* monoclinic barium titanate (BaTiO3) (C2/c), (110)-oriented surface, 15.1-Å-thick slab: DFT (LDA) ionisation energy 5.23 eV
* VCdI4, neutral antisite vanadium on the iodine sublattice (next to 1 Cd and 2 V) in a sheet, 36-atom supercell: WC (remark: doubtful) ionisation energy 4.44 eV
* BiInF6 (R-3), (11-20) surface, 11.7 Å film: hybrid DFT (HSE06) ionisation energy 9.54 eV
* CaO3 (Aea2), (100) surface, 11.3 Å film: hybrid DFT (HSE06) ionisation energy 5.82 eV
* rhombohedral zinc selenide (ZnSe) (R3m), (11-20)-oriented surface, 4.0-Å-thick slab: HSEsol ionisation energy 6.63 eV; vs experiment: ZnSe (F-43m): ionisation energy 6.82 eV (vacuum-cleaved surface)
* monoclinic gallium vanadate (GaVO4) (C2/m), (001)-oriented surface, 18.6-Å-thick slab: r2SCAN+D3(BJ)-ATM ionisation energy 7.25 eV
* orthorhombic MgZn2S3 (010) surface (Imm2), 5.8-Å-thick slab: hybrid DFT (HSE06) ionisation energy 7.06 eV
* tetragonal BaCaAsF (100) surface (P4/nmm), 9.4-Å-thick slab: DFT (r2SCAN) ionisation energy 3.01 eV
* SrAl2Te4, (100)-cut slab, around 12 Å in thickness, indices relative to the ordered structure's axes, outermost Te exchanged for S: DFT (PBEsol) ionisation energy 5.37 eV
* tetragonal CaAg2SnS4 (100) surface (I-42m), 15.3-Å-thick slab: hybrid DFT (HSE06) ionisation energy 6.35 eV
* monoclinic BaZnP (110) surface (C2/m), 11.7-Å-thick slab: DFT (PBEsol) ionisation energy 2.70 eV
* Rb2NiBr4Cl2 (I4/mmm), (101) surface, 5.8 Å film: SG4 ionisation energy 5.81 eV
* monoclinic CdHgZn2Te4 (010) surface (Cm), 11.1-Å-thick slab: HSE12 ionisation energy 5.80 eV
* AgGaTe2 (R3m), (11-20) surface, 8.9 Å film: hybrid DFT (HSE06) ionisation energy 5.54 eV
* SrGaAlSe4 (P4/nbm), (101) surface, 4.8 Å film: DFT (PBEsol) ionisation energy 5.56 eV
* monoclinic Cs2Tl3Cl5 (100) surface (C2/m), 13.3-Å-thick slab: hybrid DFT (HSE06) ionisation energy 5.79 eV
* orthorhombic Hg3STe2 (100) surface (Cmc2_1), 20.0-Å-thick slab: DFT (r2SCAN) ionisation energy 5.20 eV
* tetragonal KGaPo2 (101) surface (I4/mcm), 11.0-Å-thick slab: HISS ionisation energy 5.11 eV
* RhTeCl, sheet: hybrid DFT (HSE06) ionisation energy 6.40 eV
* h-BN (P63/mmc), sheet, 1 layer: rev-vdW-DF2 ionisation energy 5.97 eV
* tetragonal LiO2Cl (P4_2/ncm), two-dimensional (2D) nanosheet, 3-layer slab: rev-vdW-DF2 ionisation energy 4.99 eV
* Ga6Te2Se3S (Cm), sheet, 2 layers: SCAN+rVV10 (remark: doubtful) ionisation energy 5.72 eV
* rhombohedral HgZn4S2Te3 (11-20) surface (R3m), 4.1-Å-thick slab: r2SCAN+rVV10 ionisation energy 5.81 eV
* monoclinic MgBiS2Br (100) surface (C2/m), 12.6-Å-thick slab: hybrid DFT (HSE06) ionisation energy 5.81 eV
* monoclinic Ca2AlGeAs (010) surface (P2_1/m), 8.5-Å-thick slab: hybrid DFT (HSE06) ionisation energy 3.86 eV
* orthorhombic Ag2H2F5 (100) surface (Immm), 7.1-Å-thick slab: DFT (r2SCAN) ionisation energy 7.30 eV
* InAl2NP2 (I-4m2), (100) surface, 3.7 Å film: DFT (PBEsol) ionisation energy 4.80 eV
* Mg2Sc2MnS6, (110) film, about 10 Å thick (on the ordered crystal's own axes), with Te for the outermost S: DFT (PBEsol) ionisation energy 5.04 eV
* trigonal HgGaTeI (P3m1), two-dimensional (2D) nanosheet, 1L: rVV10 (remark: doubtful) ionisation energy 5.56 eV
* tetragonal Mg2SSe (110) surface (I-42d), 12.3-Å-thick slab: GAM ionisation energy 5.97 eV
* orthorhombic red lead (Pb3O4) (Pbam), (100)-oriented surface, 17.0-Å-thick slab: hybrid DFT (HSE06) ionisation energy 6.56 eV
* monoclinic gallium selenide (GaSe) (C2/m), two-dimensional (2D) nanosheet, 1L: PBEsol+D3(BJ) ionisation energy 5.46 eV; vs experiment: GaSe (phase not stated): ionisation energy 5.4 eV